Formula, Symmetry, System, Theory, Strain energy [meV atom⁻¹], "Average in-plane normal stress (+ tensile, − compressive) [GPa]"
AgIn, R-3m, +2% biaxial strain in the (0001) plane, PET-MAD-S 1.6 (machine-learned potential), 3.135, 1.218